{"formula": "ordered Zr0.5Ti0.5TaSi1.5Ge0.5", "sg": "Pm, no. 6", "case": "1 + 1 superlattice", "xc": "PET-MAD-S 1.6 (machine-learned potential)", "compression modulus [GPa]": 148}
{"formula": "SnKSb", "sg": "P63mc, no. 186", "xc": "LDA", "compression modulus [GPa]": 26}
{"formula": "B2 MgLi", "sg": "Pm-3m, no. 221", "xc": "SevenNet-0 (machine-learned potential)", "compression modulus [GPa]": 28}
{"formula": "ZrTaMo", "sg": "Cmmm", "case": "1 + 1 superlattice", "xc": "EAM (force field)", "compression modulus [GPa]": 182}
{"formula": "Ir6LuDyB4", "sg": "P6/mmm, no. 191", "case": "1 + 1 superlattice", "xc": "PET-OMat-S (machine-learned potential)", "compression modulus [GPa]": 251}
{"formula": "ordered InNa0.5Li0.5O", "sg": "P4/mmm, no. 123", "case": "1 + 1 superlattice", "xc": "MACE-MPA-0 (machine-learned potential)", "compression modulus [GPa]": 69}
{"formula": "Zn2Cd4PtPd", "sg": "Pmm2, no. 25", "case": "1 + 1 superlattice", "xc": "PET-MAD-S 1.6 (machine-learned potential)", "compression modulus [GPa]": 95}
{"formula": "Sn2WZrSe8", "sg": "C2/m, no. 12", "xc": "PET-OMat-S (machine-learned potential)", "compression modulus [GPa]": 29}
{"formula": "AgMgLi2", "sg": "P4/mmm, no. 123", "case": "1 + 1 superlattice", "xc": "r²SCAN", "compression modulus [GPa]": 35}
{"formula": "ordered CdS0.25Se0.5Te0.25", "sg": "Pmmm, no. 47", "xc": "LDA", "compression modulus [GPa]": 74}
{"formula": "NbTaPSbS2", "sg": "Pm, no. 6", "case": "2 + 2 superlattice", "xc": "PET-OMAD-S (machine-learned potential)", "compression modulus [GPa]": 90}
{"formula": "RhYAs", "sg": "I41md, no. 109", "xc": "PET-OMat-S (machine-learned potential)", "compression modulus [GPa]": 112}
{"formula": "WSiGe", "sg": "Cmmm", "case": "1 + 1 superlattice", "xc": "PET-MAD-S 1.6 (machine-learned potential)", "compression modulus [GPa]": 191}
{"formula": "PbSnGeSi", "sg": "P-4m2, no. 115", "case": "2 + 2 superlattice", "xc": "SevenNet-0 (machine-learned potential)", "compression modulus [GPa]": 51}
{"formula": "AlCrNbC", "sg": "P63mc, no. 186", "xc": "PET-OMat-S (machine-learned potential)", "compression modulus [GPa]": 155}
{"formula": "ordered MgS0.25Se0.5Te0.25", "sg": "I-42m, no. 121", "xc": "MACE-MPA-0 (machine-learned potential)", "compression modulus [GPa]": 47}
{"formula": "VHfCN", "sg": "P4/mmm, no. 123", "xc": "PET-OMat-S (machine-learned potential)", "compression modulus [GPa]": 253}
{"formula": "α-beryllium dichloride", "sg": "Ibam, no. 72", "xc": "PBE+D3(BJ)", "compression modulus [GPa]": 11}
{"formula": "W6MoTa", "sg": "R-3m, no. 166", "case": "1 + 1 superlattice", "xc": "EAM (force field)", "compression modulus [GPa]": 287}
{"formula": "ordered Cd0.25Zn0.75Se0.5Te0.5", "sg": "P3m1, no. 156", "xc": "LDA", "compression modulus [GPa]": 57}
{"formula": "Fe2CoRhN", "sg": "P4/mmm", "case": "1 + 1 superlattice", "xc": "SevenNet-0 (machine-learned potential)", "compression modulus [GPa]": 170}
{"formula": "ordered Sn0.75Si0.125Ge0.125", "sg": "P-4m2, no. 115", "case": "1 + 1 superlattice", "xc": "PBEsol", "compression modulus [GPa]": 48}
{"formula": "InGaPAs", "sg": "Pmm2", "case": "1 + 1 superlattice", "xc": "r²SCAN", "compression modulus [GPa]": 70}
{"formula": "PbCdCs2Br6", "sg": "P4/mmm, no. 123", "case": "1 + 1 superlattice", "xc": "PBEsol+D3", "compression modulus [GPa]": 34}
{"formula": "ordered ZnS0.5Te0.25Se0.25", "sg": "P-4m2, no. 115", "case": "1 + 1 superlattice", "xc": "PET-OMat-S (machine-learned potential)", "compression modulus [GPa]": 57}